Within r2SCAN+rVV10, AlCl₃ on clean Al(111) (coverage 0.91 × 10¹⁴ cm⁻², molecular state) (remark: some Bader basins are ill defined) is found to have a Q$_{Bader}$(adsorbate), net of -1.08 e.
Mo((CH3)3CN)2(N(CH3)2) adsorbed on Mo/N-terminated β-Mo2N(001) was studied in rev-vdW-DF2 (remark: the program warned about an electronic state), where its adsorbate net charge from Bader charge analysis equals -0.97 e, its adsorption-induced work function change at a coverage of one adsorbate per 1.62 nm² equals -0.93 eV and its upper end of the adsorbate's harmonic vibrational spectrum equals 3028 cm^-1.
Within rev-vdW-DF2, SiC adsorbed on Al-terminated Al3Ti(110) is found to have an adsorbate net charge from Bader charge analysis of -2.91 e, an adsorption-induced work function change at a coverage of one adsorbate per 1.4 nm² of 0.01 eV and an upper end of the adsorbate's harmonic vibrational spectrum of 682 cm^-1.
Within r2SCAN+rVV10, AlMe2Cl adsorbed on α-cristobalite SiO2(101) with 4.9 Si-H per nm² (coverage 0.61 per nm², intact) is found to have a Q$_{Bader}$(adsorbate), net of 0.03 e and a vacuum level shift ΔE$_{vac}$ due to adsorption of 0.42 eV.
RuCpEt(CO)2 adsorbed on Si(100)-(2×1), with one OH and one H on each dimer, and every OH on the same side of the row (coverage 0.85 per nm², intact) was studied in r2SCAN+rVV10, where its Q$_{Bader}$(adsorbate), net equals 0.01 e and its vacuum level shift ΔE$_{vac}$ due to adsorption equals -0.43 eV.
the O adatom on H-terminated Ge(111), each top Ge atom bearing one H (surface coverage 0.80 /nm²) was studied in r2SCAN+rVV10 (remark: at best metastable, as a reacted form is lower in r2SCAN+rVV10; a bond of the surface opens), where its Q$_{Bader}$(adsorbate), net equals -1.26 e, its vacuum level shift ΔE$_{vac}$ due to adsorption equals 0.14 eV and its absolute Hirshfeld spin moment of the adsorbate equals 0.00 μB.
Within rev-vdW-DF2, Rh(CH$_3$C(O)CC(CH$_3$)O)(CO)$_2$ on Al/Rh-terminated RhAl(110) is found to have an adsorbate net charge from Bader charge analysis of -1.93 e, an adsorption-induced work function change at a coverage of one adsorbate per 1.77 nm² of -0.20 eV and an upper end of the adsorbate's harmonic vibrational spectrum of 3075 cm^-1.
CH$_3$CHCHCH$_2$ adsorbed on the Ru (0001) facet was studied in rev-vdW-DF2, where its adsorbate net charge from Bader charge analysis equals -0.28 e, its adsorption-induced work function change at a coverage of one adsorbate per 1.02 nm² equals -0.75 eV and its upper end of the adsorbate's harmonic vibrational spectrum equals 3058 cm^-1.
Within rev-vdW-DF2, SiH$_2$OC(CH$_3$)(CHC(CH$_3$)(O)) adsorbed at the Co/Si-terminated (100) face of CoSi is found to have an adsorbate net charge from Bader charge analysis of -1.24 e, an adsorption-induced work function change at a coverage of one adsorbate per 1.17 nm² of -0.08 eV and an upper end of the adsorbate's harmonic vibrational spectrum of 3057 cm^-1.
CH2CNCH adsorbed on Al/Ir-terminated IrAl(110) was studied in rev-vdW-DF2, where its adsorbate net charge from Bader charge analysis equals -0.70 e, its adsorption-induced work function change at a coverage of one adsorbate per 1.02 nm² equals -0.35 eV and its upper end of the adsorbate's harmonic vibrational spectrum equals 3033 cm^-1.
Al(iPr-amd) adsorbed on Cu(111) (iPr-amd: N,N'-diisopropylacetamidinate) was studied in rev-vdW-DF2, where its adsorbate net charge from Bader charge analysis equals 0.94 e, its adsorption-induced work function change at a coverage of one adsorbate per 1.41 nm² equals -1.46 eV and its upper end of the adsorbate's harmonic vibrational spectrum equals 3064 cm^-1.
Within r2SCAN+rVV10, SiMe2(NMe2)2 adsorbed on fluorinated monoclinic HfO2(-111), with 18.3 F per nm² (coverage 0.76 per nm², intact) (remark: the surface is metastable, as it has a lower form; a bond of the surface opens) is found to have a Q$_{Bader}$(adsorbate), net of 0.31 e and a vacuum level shift ΔE$_{vac}$ due to adsorption of -2.73 eV.
Within r2SCAN+rVV10, AlEt3 adsorbed on bare Si0.5Ge0.5(100), with buckled dimers (p(2×2)) (associative (non-dissociative) adsorption at 0.82 nm⁻²) (remark: one random arrangement of the alloy; at best metastable, as a reacted form is lower in r2SCAN+rVV10) is found to have a Q$_{Bader}$(adsorbate), net of 0.03 e and a vacuum level shift ΔE$_{vac}$ due to adsorption of -0.02 eV.
CH3NHC adsorbed on Mo(110) was studied in rev-vdW-DF2, where its adsorbate net charge from Bader charge analysis equals -0.80 e, its adsorption-induced work function change at a coverage of one adsorbate per 1.12 nm² equals -0.66 eV and its upper end of the adsorbate's harmonic vibrational spectrum equals 3362 cm^-1.
Within r2SCAN+rVV10, CHF3 adsorbed on 4H-SiC(0001), with one OH on each top Si atom (coverage 1.02 per nm², intact) (remark: an idealized termination) is found to have a Q$_{Bader}$(adsorbate), net of -0.01 e and a vacuum level shift ΔE$_{vac}$ due to adsorption of 0.46 eV.
Within r2SCAN+rVV10, SiCl4 adsorbed on bare zinc-blende ZnS(110) (coverage 0.82 per nm², intact) (remark: at best metastable, as a reacted form is lower in r2SCAN+rVV10) is found to have a Q$_{Bader}$(adsorbate), net of 0.02 e and a vacuum level shift ΔE$_{vac}$ due to adsorption of -0.42 eV.
HCHO on unpassivated, bare W(110) (associative (non-dissociative) adsorption at 0.88 nm⁻²) was studied in r2SCAN+rVV10, where its Q$_{Bader}$(adsorbate), net equals -1.09 e and its adsorption-induced work function change equals -0.28 eV.
CHCHCHCHC adsorbed on Ni(111) was studied in rev-vdW-DF2, where its adsorbate net charge from Bader charge analysis equals -0.78 e, its adsorption-induced work function change at a coverage of one adsorbate per 0.85 nm² equals -0.85 eV and its upper end of the adsorbate's harmonic vibrational spectrum equals 3077 cm^-1.
cyclo[CH2CHCHCHCHCH] adsorbed on Si-terminated TiSi(210) (axes b < c < a) was studied in rev-vdW-DF2, where its adsorbate net charge from Bader charge analysis equals -1.22 e, its adsorption-induced work function change at a coverage of one adsorbate per 0.97 nm² equals -0.51 eV and its upper end of the adsorbate's harmonic vibrational spectrum equals 3091 cm^-1.
Within rev-vdW-DF2, H(ads) on Ir(111) precovered with acac (C5H7O2) at 1.9 ligands/nm² (1.61 nm² cell, acac: acetylacetonate) is found to have an adsorbate net charge from Bader charge analysis of -0.08 e, a work function change upon adsorption, ΔΦ of 0.04 eV and an upper end of the adsorbate's harmonic vibrational spectrum of 2105 cm^-1.
Ta(NH)Cl$_3$* on the N-terminated ε-TaN(10$\bar{1}$1) surface was studied in rev-vdW-DF2 (remark: some starts fell apart, so it may be short-lived), where its adsorbate net charge from Bader charge analysis equals -0.89 e, its adsorption-induced work function change at a coverage of one adsorbate per 1.12 nm² equals 0.89 eV and its upper end of the adsorbate's harmonic vibrational spectrum equals 3327 cm^-1.
Within rev-vdW-DF2, SiF$_2$N(CH$_3$)$_2$ on the silicon-terminated (021) surface of C49-phase TiSi$_2$ (lattice parameters a < c < b) is found to have an adsorbate net charge from Bader charge analysis of -0.64 e, an adsorption-induced work function change at a coverage of one adsorbate per 1.36 nm² of -0.32 eV and an upper end of the adsorbate's harmonic vibrational spectrum of 3032 cm^-1.
Within rev-vdW-DF2, Al(hfac)(CH3) adsorbed on Rh(111) (hfac: hexafluoroacetylacetonate) is found to have an adsorbate net charge from Bader charge analysis of -0.10 e, an adsorption-induced work function change at a coverage of one adsorbate per 1.57 nm² of 0.04 eV and an upper end of the adsorbate's harmonic vibrational spectrum of 3055 cm^-1.
Within r2SCAN+rVV10, (2,4-dimethylpentadienyl)(ethylcyclopentadienyl)ruthenium adsorbed on amorphous Si3N4 with 4.3 NH2 and 4.3 NH per nm² (coverage 0.86 per nm², intact) (remark: one small patch, and a learned potential made the glass; the surface is metastable, as it has a lower form) is found to have a Q$_{Bader}$(adsorbate), net of 0.00 e and a vacuum level shift ΔE$_{vac}$ due to adsorption of -0.21 eV.